Simulation summary

Calculations on the second transition state in the aqueous cleavage of the Ga-O bond of Ga(OH)2(H2O)-OIn(OH)2(H2O) (a cluster model of an oxide of In, Ga, Zn or Sn, such as IGZO or ITO) by H3PO4 (3 further explicit waters, etchant at 1 mol/L, a path on which the metal first binds the new group; at this point: Ga-O breaks) with ωB97M-V/SMD//B3LYP-D4 yield a Wiberg bond order (WBO) of the gallium–oxygen bond to the leaving group of 0.12, a q_IAO(central Ga) of 1.35 e and an IAO charge q(O) of the leaving atom of -0.93 e.
With ωB97M-V/SMD//B3LYP-D4, we obtain for the transition state in the aqueous cleavage of the Ga-O bond of [Ga(OH)3-OSi(OH)3]⁻ (a cluster model of a silicate of Ga) by water (3 further explicit waters, in pure water, hydrolysis; at this point: Ga-O breaks) a Wiberg bond order (WBO) of the gallium–oxygen bond to the leaving group of 0.15, a q_IAO(central Ga) of 1.33 e and an IAO charge q(O) of the leaving atom of -1.03 e.
With ωB97M-V/SMD//B3LYP-D4, we obtain for the second intermediate in the aqueous cleavage of the Ga-O bond of Ga(OH)2(H2O)-OIn(OH)2(H2O) (a cluster model of an oxide of In, Ga, Zn or Sn, such as IGZO or ITO) by HF2⁻ (3 further explicit waters, etchant at 1 mol/L, a path on which the metal first binds the new group; at this point: with the bond whole and a new group other than water on the metal) a Wiberg bond order (WBO) of the gallium–oxygen bond to the leaving group of 0.47, a q_IAO(central Ga) of 1.34 e and an IAO charge q(O) of the leaving atom of -0.86 e.
With ωB97M-V/SMD//B3LYP-D4, we obtain for the second transition state in the aqueous cleavage of the Ga-O bond of Ga(OH)2(H2O)-OSn(OH)3 (a cluster model of an oxide of In, Ga, Zn or Sn, such as IGZO or ITO) by HF with H3O⁺ (3 further explicit waters, etchant at 1 mol/L, its parts already together, a path on which the metal first binds the new group; at this point: Ga-O breaks) a Wiberg bond order (WBO) of the gallium–oxygen bond to the leaving group of 0.14, a q_IAO(central Ga) of 1.44 e and an IAO charge q(O) of the leaving atom of -0.84 e.
With ωB97M-V/SMD//B3LYP-D4, we obtain for the intermediate in the aqueous cleavage of the Ga-O bond of Ga(OH)2(H2O)-OSn(OH)3 (a cluster model of an oxide of In, Ga, Zn or Sn, such as IGZO or ITO) by HF with H3O⁺ (3 further explicit waters, etchant at 1 mol/L, its parts already together, a path on which the metal first binds the new group; at this point: with the bond whole and a new group other than water on the metal) a Wiberg bond order (WBO) of the gallium–oxygen bond to the leaving group of 0.48, a q_IAO(central Ga) of 1.45 e, an IAO charge q(O) of the leaving atom of -0.82 e and a Ga-F WBO (newly formed bond) of 0.59.
Calculations on the 2nd TS of Ga-O scission in Ga2O3 wet etching (etchant HCl, water solvent, cluster model Ga(OH)F(H2O)-OGa(OH)2(H2O)) (3 further explicit waters, etchant at 1 mol/L, its parts already together, a path on which the metal first binds the new group; at this point: Ga-O breaks) with ωB97M-V/SMD//B3LYP-D4 yield a Wiberg bond order (WBO) of the gallium–oxygen bond to the leaving group of 0.11, a q_IAO(central Ga) of 1.26 e and an IAO charge q(O) of the leaving atom of -0.84 e.
With ωB97M-V/SMD//B3LYP-D4, we obtain for the third transition state in the aqueous cleavage of the Ga-O bond of Ga(OH)2(H2O)-OSi(OH)3 (a cluster model of a silicate of Ga) by HF2⁻ (3 further explicit waters, etchant at 1 mol/L, a path on which the metal first binds the new group; at this point: H transfer) a Wiberg bond order (WBO) of the gallium–oxygen bond to the leaving group of 0.37, a q_IAO(central Ga) of 1.36 e and an IAO charge q(O) of the leaving atom of -0.95 e.
With ωB97M-V/SMD//B3LYP-D4, we obtain for the first intermediate in the aqueous cleavage of the Ga-O bond of Ga(OH)2(H2O)-OSi(OH)3 (a cluster model of a silicate of Ga) by HF2⁻ (3 further explicit waters, etchant at 1 mol/L, a path on which the metal first binds the new group; at this point: with the bond whole and a new group other than water on the metal) a Wiberg bond order (WBO) of the gallium–oxygen bond to the leaving group of 0.64, a q_IAO(central Ga) of 1.43 e, an IAO charge q(O) of the leaving atom of -1.03 e and a Ga-F WBO (newly formed bond) of 0.59.
With ωB97M-V/SMD//B3LYP-D4, we obtain for the second intermediate in the aqueous cleavage of the Ga-O bond of [Ga(OH)3-OSi(OH)3]⁻ (a cluster model of a silicate of Ga) by HF (3 further explicit waters, etchant at 1 mol/L, a path on which the metal first binds the new group; at this point: with the bond whole and a new group other than water on the metal) a Wiberg bond order (WBO) of the gallium–oxygen bond to the leaving group of 0.23, a q_IAO(central Ga) of 1.34 e, an IAO charge q(O) of the leaving atom of -0.86 e and a Ga-F WBO (newly formed bond) of 0.49.
Calculations on the first transition state in the aqueous cleavage of the Ga-O bond of [Ga(OH)3-OSi(OH)3]⁻ (a cluster model of a silicate of Ga) by HF2⁻ (3 further explicit waters, etchant at 1 mol/L, a path on which the metal first binds the new group; at this point: Ga-F forms and H transfer) with ωB97M-V/SMD//B3LYP-D4 (remark: continuum solvation is poor at so high a charge) yield a Wiberg bond order (WBO) of the gallium–oxygen bond to the leaving group of 0.61, a q_IAO(central Ga) of 1.33 e, an IAO charge q(O) of the leaving atom of -1.04 e and a Wiberg bond index of the forming Ga–F bond of 0.08.
Calculations on the 2nd TS of Ga-O scission in Ga2O3 wet etching (etchant H2SO4, water solvent, cluster model Ga(OH)2(H2O)-OGa(OH)2(H2O)) (3 further explicit waters, etchant at 1 mol/L, its parts already together, a path on which the metal first binds the new group; at this point: Ga-O breaks) with ωB97M-V/SMD//B3LYP-D4 yield a Wiberg bond order (WBO) of the gallium–oxygen bond to the leaving group of 0.07, a q_IAO(central Ga) of 1.37 e and an IAO charge q(O) of the leaving atom of -0.89 e.
With ωB97M-V/SMD//B3LYP-D4, we obtain for the first transition state in the aqueous cleavage of the Ga-O bond of [Ga(OH)3-OSi(OH)3]⁻ (a cluster model of a silicate of Ga) by HF (3 further explicit waters, etchant at 1 mol/L, a path on which the metal first binds the new group; at this point: Ga-F forms) a Wiberg bond order (WBO) of the gallium–oxygen bond to the leaving group of 0.62, a q_IAO(central Ga) of 1.33 e, an IAO charge q(O) of the leaving atom of -1.03 e and a Wiberg bond index of the forming Ga–F bond of 0.11.
With ωB97M-V/SMD//B3LYP-D4, we obtain for the first transition state in the aqueous cleavage of the Ga-O bond of Ga(OH)2(H2O)-OGa(OH)2(H2O) (a cluster model of Ga2O3) by HF (3 further explicit waters, etchant at 1 mol/L, a path on which the metal first binds the new group; at this point: Ga-F forms) a Wiberg bond order (WBO) of the gallium–oxygen bond to the leaving group of 0.49, a q_IAO(central Ga) of 1.39 e, an IAO charge q(O) of the leaving atom of -0.84 e and a Wiberg bond index of the forming Ga–F bond of 0.12.
With ωB97M-V/SMD//B3LYP-D4, we obtain for the second transition state in the aqueous cleavage of the Ga-O bond of Ga(OH)2(H2O)-OGa(OH)2(H2O) (a cluster model of Ga2O3) by two HF (3 further explicit waters, etchant at 1 mol/L, its parts already together, a path on which the metal first binds the new group; at this point: Ga-F forms) a Wiberg bond order (WBO) of the gallium–oxygen bond to the leaving group of 0.46, a q_IAO(central Ga) of 1.39 e, an IAO charge q(O) of the leaving atom of -0.84 e and a Wiberg bond index of the forming Ga–F bond of 0.12.
With ωB97M-V/SMD//B3LYP-D4, we obtain for the intermediate state in Ga-O bond cleavage by HF(aq) in Ga2O3 modeled as the cluster GaF2(H2O)-OGa(OH)2(H2O) (3 further explicit waters, etchant at 1 mol/L, a path on which the metal first binds the new group; at this point: with the bond whole and a new group other than water on the metal) a Wiberg bond order (WBO) of the gallium–oxygen bond to the leaving group of 0.46, a q_IAO(central Ga) of 1.46 e and an IAO charge q(O) of the leaving atom of -0.81 e.
With ωB97M-V/SMD//B3LYP-D4, we obtain for the first transition state in the aqueous cleavage of the Ga-O bond of Ga(OH)2(H2O)-OIn(OH)2(H2O) (a cluster model of an oxide of In, Ga, Zn or Sn, such as IGZO or ITO) by HF2⁻ (3 further explicit waters, etchant at 1 mol/L, a path on which the metal first binds the new group; at this point: Ga-F forms) a Wiberg bond order (WBO) of the gallium–oxygen bond to the leaving group of 0.51, a q_IAO(central Ga) of 1.32 e, an IAO charge q(O) of the leaving atom of -0.87 e and a Wiberg bond index of the forming Ga–F bond of 0.18.